First-principles data

periclase (MgO), biaxial ε_∥ = -1.5%, (111) plane
functional: LDA
strain energy: 5.571 meV per atom
average in-plane stress (tensile positive): -6.689 GPa

KNiGaF6 [Imma]
functional: PBE+U
atomic volume: 15.2 Å³/atom